Computed values

Hf2CN [P4/mmm, No. 123]
functional: r2SCAN meta-GGA
elastic stiffness constant C11: 530 GPa
elastic stiffness constant C12: 152 GPa
elastic stiffness constant C13: 113 GPa
elastic stiffness constant C33: 579 GPa
elastic stiffness constant C44: 191 GPa
elastic stiffness constant C66: 228 GPa

CaCoIr2Ga4 [R-3m, No. 166]
functional: r2SCAN meta-GGA
elastic stiffness constant C11: 236 GPa
elastic stiffness constant C12: 109 GPa
elastic stiffness constant C13: 50.7 GPa
elastic stiffness constant C33: 116 GPa
elastic stiffness constant C44: 46.6 GPa
elastic stiffness constant C14: -29.5 GPa

Sr3Rh8B6 [Fmmm]
functional: r2SCAN meta-GGA
elastic stiffness constant C44: 84.5 GPa
elastic stiffness constant C55: 87.1 GPa
elastic stiffness constant C66: 84.9 GPa

La8CoSn2 [C2/m, No. 12]
functional: r2SCAN meta-GGA
elastic stiffness constant C46: 0.8 GPa

LaRu2Sb2 [P4/nmm, No. 129]
functional: r2SCAN meta-GGA
elastic stiffness constant C11: 194 GPa
elastic stiffness constant C12: 95.9 GPa
elastic stiffness constant C13: 104 GPa
elastic stiffness constant C33: 198 GPa
elastic stiffness constant C44: 43.1 GPa
elastic stiffness constant C66: 42.0 GPa

KMnHP3O10 [P-1, No. 2]
functional: r²SCAN+U
elastic stiffness constant C44: 41.2 GPa
elastic stiffness constant C55: 29.6 GPa
elastic stiffness constant C66: 21.3 GPa
elastic stiffness constant C14: 12.3 GPa
elastic stiffness constant C15: -14.3 GPa
elastic stiffness constant C16: -3.7 GPa

Zr2NbSi2 [P4/mbm, No. 127]
functional: r2SCAN meta-GGA
elastic stiffness constant C11: 319 GPa
elastic stiffness constant C12: 85.7 GPa
elastic stiffness constant C13: 97.0 GPa
elastic stiffness constant C33: 240 GPa
elastic stiffness constant C44: 127 GPa
elastic stiffness constant C66: 108 GPa

HfTaNiP [P21/m]
functional: r2SCAN meta-GGA
elastic stiffness constant C44: 154 GPa
elastic stiffness constant C55: 107 GPa
elastic stiffness constant C66: 130 GPa
elastic stiffness constant C15: -6.4 GPa
elastic stiffness constant C25: 2.3 GPa
elastic stiffness constant C35: 17.3 GPa

Y2AlGe [Amm2]
functional: r2SCAN meta-GGA
elastic stiffness constant C44: 50.8 GPa
elastic stiffness constant C55: 45.8 GPa
elastic stiffness constant C66: 83.7 GPa

NbW4Mo [C2/m, No. 12]
functional: r2SCAN meta-GGA
elastic stiffness constant C44: 125 GPa
elastic stiffness constant C55: 132 GPa
elastic stiffness constant C66: 157 GPa
elastic stiffness constant C15: -10.7 GPa
elastic stiffness constant C25: -13.9 GPa
elastic stiffness constant C35: 21.7 GPa

Sc5As2S [Pnma]
functional: r2SCAN meta-GGA
elastic stiffness constant C44: 70.5 GPa
elastic stiffness constant C55: 40.3 GPa
elastic stiffness constant C66: 65.0 GPa

BaGa2H2 [P-3m1, No. 164]
functional: r2SCAN meta-GGA
elastic stiffness constant C11: 121 GPa
elastic stiffness constant C12: 20.0 GPa
elastic stiffness constant C13: 20.8 GPa
elastic stiffness constant C33: 66.4 GPa
elastic stiffness constant C44: 44.3 GPa
elastic stiffness constant C14: -16.8 GPa